Calculated properties

rhombohedral strontium bismuth oxide (SrBiO3) in No. 148 was studied in r²SCAN+rVV10 (remark: doubtful: it includes the strain energy of another functional's geometry), where its formation enthalpy equals -2.07 eV per atom.
trigonal sodium iridium selenide (NaIrSe2) in No. 164 was studied in LDA, where its formation enthalpy equals -0.56 eV per atom.